{"formula": "β-Ga2O3/β-AlGaO3, coherently strained to (010)-oriented β-Ga2O3", "xc": "a dielectric-dependent hybrid with spin–orbit coupling", "remark": "this method failed a lab check: barrier for holes", "valence band offset E_v(β-Ga2O3) − E_v(β-AlGaO3) [eV]": 0.017}